r²SCAN gives GdPaRh2 (space group P21/m, no. 11) a principal EFG component V_zz at the Gd site of -2.86 ×10²¹ V/m², a quadrupole asymmetry parameter for gadolinium of 0.98, a size of the Gd NMR quadrupolar coupling C_Q of 87.9 MHz and a highest nuclear quadrupole resonance frequency of gadolinium of 50.5 MHz.

r²SCAN predicts that AlGeN2Sc4 (space group P-6m2, no. 187) has a principal EFG component V_zz at the Al site of -5.46 ×10²¹ V/m², a quadrupole asymmetry parameter for aluminum of 0.00, a size of the Al NMR quadrupolar coupling C_Q of 19.4 MHz, a highest nuclear quadrupole resonance frequency of aluminum of 5.81 MHz, a principal EFG component V_zz at the Ge site of -23.9 ×10²¹ V/m² and a quadrupole asymmetry parameter for germanium of 0.00.

r2SCAN+rVV10 gives RaAsH (space group R3m) a principal EFG component V_zz at the Ra site of -0.69 ×10²¹ V/m², a quadrupole asymmetry parameter for radium of 0.00, a principal EFG component V_zz at the As site of 27.7 ×10²¹ V/m², a quadrupole asymmetry parameter for arsenic of 0.00, a size of the As NMR quadrupolar coupling C_Q of 208 MHz and a highest nuclear quadrupole resonance frequency of arsenic of 104 MHz.

r²SCAN gives Ga4MgSr5 (space group P4/mmm, no. 123) a principal EFG component V_zz at the Mg site of 0.07 ×10²¹ V/m², a quadrupole asymmetry parameter for magnesium of 0.00, a size of the Mg NMR quadrupolar coupling C_Q of 0.356 MHz and a highest nuclear quadrupole resonance frequency of magnesium of 0.107 MHz.

r²SCAN gives BaPt3Ga2 (space group P6/mmm) a principal EFG component V_zz at the Ba site of 7.91 ×10²¹ V/m², a quadrupole asymmetry parameter for barium of 0.00, a size of the Ba NMR quadrupolar coupling C_Q of 45.1 MHz, a highest nuclear quadrupole resonance frequency of barium of 22.6 MHz, a principal EFG component V_zz at the Ga site of -6.84 ×10²¹ V/m² and a quadrupole asymmetry parameter for gallium of 0.00.

r²SCAN gives GaGeRe (space group I4mm, no. 107) a principal EFG component V_zz at the Re site of -15.0 ×10²¹ V/m², a quadrupole asymmetry parameter for rhenium of 0.00, a size of the Re NMR quadrupolar coupling C_Q of 703 MHz, a highest nuclear quadrupole resonance frequency of rhenium of 211 MHz, a principal EFG component V_zz at the Ga site of -4.50 ×10²¹ V/m² and a quadrupole asymmetry parameter for gallium of 0.00.

r2SCAN+rVV10 gives C20H18CdN2O10 (space group P-1, no. 2) a principal EFG component V_zz at the N site of 2.01 ×10²¹ V/m², a quadrupole asymmetry parameter for nitrogen of 0.45, a size of the N NMR quadrupolar coupling C_Q of 0.993 MHz, a highest nuclear quadrupole resonance frequency of nitrogen of 0.858 MHz, a principal EFG component V_zz at the Cd site of -6.93 ×10²¹ V/m² and a quadrupole asymmetry parameter for cadmium of 0.30.

r2SCAN+U predicts that Li2MnO4Si (space group Pc, no. 7) has a principal EFG component V_zz at the Mn site of -2.24 ×10²¹ V/m², a quadrupole asymmetry parameter for manganese of 0.07, a size of the Mn NMR quadrupolar coupling C_Q of 17.8 MHz, a highest nuclear quadrupole resonance frequency of manganese of 5.35 MHz, a principal EFG component V_zz at the Si site of -0.37 ×10²¹ V/m² and a quadrupole asymmetry parameter for silicon of 0.70.